Computed values

Calculations on the (100) surface of AgAl6 (C2/m) (8.7 Å film) with DFT-PBEsol yield a D(E) averaged from about 0.2 eV below to about 0.2 eV above E_F of 0.394 states/eV per atom.
Calculations on the dhcp Al (0001) surface (16.5 Å thick) with DFT-PBEsol yield a D(E) averaged from about 0.2 eV below to about 0.2 eV above E_F of 0.423 states/eV per atom.
Calculations on the (111) surface of bcc Fe (Im-3m) (10.6 Å film) with DFT-PBE yield a D(E) averaged from about 0.2 eV below to about 0.2 eV above E_F of 1.151 states/eV per atom, a spin polarisation in the vicinity of the Fermi level of 8.69 % and a largest atomic spin magnetic moment of 2.806 Bohr magnetons.
Calculations on NdCo2Ge2 (No. 139) with DFT-PBEsol (remark: not the ground state) yield a D(E) averaged from about 0.2 eV below to about 0.2 eV above E_F of 1.414 states/eV per atom, a spin polarisation in the vicinity of the Fermi level of 56.48 % and a largest atomic spin magnetic moment of 3.011 Bohr magnetons.
With DFT-PBE, we obtain for the (100) surface of Ti2GeSi3 (C2) (6.4 Å film) a D(E) averaged from about 0.2 eV below to about 0.2 eV above E_F of 0.658 states/eV per atom.
Calculations on the FeB-type TiSi (010) surface (9.1 Å thick) with DFT (LDA) yield a D(E) averaged from about 0.2 eV below to about 0.2 eV above E_F of 0.610 states/eV per atom.
Calculations on the (0001) surface of hcp Rh (P63/mmc) (17.5 Å film) with DFT-PBEsol yield a D(E) averaged from about 0.2 eV below to about 0.2 eV above E_F of 1.716 states/eV per atom.
With DFT-PBEsol, we obtain for a (0001)-oriented slab of Mn3Ir (ca. 8 Å thick, outermost manganese exchanged for magnesium) a D(E) averaged from about 0.2 eV below to about 0.2 eV above E_F of 1.016 states/eV per atom.
Calculations on a (0001)-oriented slab of Ni2In3 (ca. 10 Å thick, outermost indium exchanged for gallium) with vdW-DF yield a D(E) averaged from about 0.2 eV below to about 0.2 eV above E_F of 0.426 states/eV per atom.
With optB88-vdW, we obtain for a (10-10)-oriented slab of SnCu (ca. 7 Å thick, outermost tin exchanged for bismuth) (remark: doubtful) a D(E) averaged from about 0.2 eV below to about 0.2 eV above E_F of 0.276 states/eV per atom.
With DFT-PBE, we obtain for the LaRu2P2 (101) surface (No. 139) (11.4 Å thick) a D(E) averaged from about 0.2 eV below to about 0.2 eV above E_F of 0.696 states/eV per atom.
With optB88-vdW, we obtain for Zr3CN2 (No. 71) a D(E) averaged from about 0.2 eV below to about 0.2 eV above E_F of 0.294 states/eV per atom.
With DFT-PBE, we obtain for the MgAl (10-10) surface (No. 166) (8.8 Å thick) a D(E) averaged from about 0.2 eV below to about 0.2 eV above E_F of 0.441 states/eV per atom.
With DFT-r2SCAN, we obtain for the (11-20) surface of ZrTiN2 (R-3m) (6.3 Å film) a D(E) averaged from about 0.2 eV below to about 0.2 eV above E_F of 0.496 states/eV per atom.
Calculations on the body-centered cubic K (111) surface (16.8 Å thick) with DFT-PBE yield a D(E) averaged from about 0.2 eV below to about 0.2 eV above E_F of 0.901 states/eV per atom.
With DFT-PBEsol, we obtain for the CoPtNi (11-20) surface (No. 156) (3.9 Å thick) a D(E) averaged from about 0.2 eV below to about 0.2 eV above E_F of 1.409 states/eV per atom, a spin polarisation in the vicinity of the Fermi level of -69.30 % and a largest atomic spin magnetic moment of 2.004 Bohr magnetons.
With DFT-PBE, we obtain for the RhPd2 (0001) surface (No. 164) (13.5 Å thick) a D(E) averaged from about 0.2 eV below to about 0.2 eV above E_F of 2.148 states/eV per atom.
Calculations on the LaAl4 (100) surface (No. 139) (6.5 Å thick) with DFT-PBE (remark: doubtful) yield a D(E) averaged from about 0.2 eV below to about 0.2 eV above E_F of 0.349 states/eV per atom.
Calculations on the (10-10) surface of CoAg (R-3m) (6.3 Å film) with DFT (LDA) yield a D(E) averaged from about 0.2 eV below to about 0.2 eV above E_F of 1.295 states/eV per atom, a spin polarisation in the vicinity of the Fermi level of -73.54 % and a largest atomic spin magnetic moment of 1.847 Bohr magnetons.
Calculations on a (001)-oriented slab of LiZn (ca. 7 Å thick, outermost lithium exchanged for magnesium) with DFT-r2SCAN (remark: doubtful) yield a D(E) averaged from about 0.2 eV below to about 0.2 eV above E_F of 0.288 states/eV per atom.
Calculations on GeSi2C2Sn (Cm) with PBEsol+D3 yield a D(E) averaged from about 0.2 eV below to about 0.2 eV above E_F of 0.110 states/eV per atom.
With r2SCAN+rVV10, we obtain for a freestanding sheet of MoReS4 (No. 12) (thickness 1 layer) a D(E) averaged from about 0.2 eV below to about 0.2 eV above E_F of 0.482 states/eV per atom.
With DFT-PBE, we obtain for Hf2NbN3 (Immm) a D(E) averaged from about 0.2 eV below to about 0.2 eV above E_F of 0.307 states/eV per atom.
With DFT (LDA), we obtain for 1T-CrTe2 (P-3m1) a D(E) averaged from about 0.2 eV below to about 0.2 eV above E_F of 0.515 states/eV per atom, a Fermi-surface average of v_F of 5.097 10⁵ m/s, a spin polarisation in the vicinity of the Fermi level of 49.22 % and a largest atomic spin magnetic moment of 2.852 Bohr magnetons.
Calculations on the ZrBrCl (100) surface (No. 129) (4.6 Å thick) with DFT-PBE yield a D(E) averaged from about 0.2 eV below to about 0.2 eV above E_F of 1.061 states/eV per atom.
Calculations on the hexagonal Pd2Si (10-10) surface (5.6 Å thick) with DFT-PBEsol (remark: doubtful) yield a D(E) averaged from about 0.2 eV below to about 0.2 eV above E_F of 0.316 states/eV per atom.
Calculations on the WMo6 (100) surface (No. 12) (9.0 Å thick) with WC yield a D(E) averaged from about 0.2 eV below to about 0.2 eV above E_F of 0.818 states/eV per atom.
Calculations on the Au4Cu (10-11) surface (No. 166) (10.1 Å thick) with DFT-PBE yield a D(E) averaged from about 0.2 eV below to about 0.2 eV above E_F of 0.327 states/eV per atom.
With DFT (LDA), we obtain for the Au2PbP2 (110) surface (No. 63) (9.5 Å thick) a D(E) averaged from about 0.2 eV below to about 0.2 eV above E_F of 0.316 states/eV per atom.
Calculations on a (100) slab of pyrolusite (MnO2) (8.9 Å thick) with DFT-PBE (remark: not the ground state) yield a D(E) averaged from about 0.2 eV below to about 0.2 eV above E_F of 0.276 states/eV per atom and a largest atomic spin magnetic moment of 2.468 Bohr magnetons.
With DFT-PBE, we obtain for a (100)-oriented slab of GaSn (≈11-Å-thick layer) a D(E) averaged from about 0.2 eV below to about 0.2 eV above E_F of 0.503 states/eV per atom.
With vdW-DF-C09, we obtain for the LaY (11-20) surface (No. 187) (10.7 Å thick) a D(E) averaged from about 0.2 eV below to about 0.2 eV above E_F of 1.548 states/eV per atom.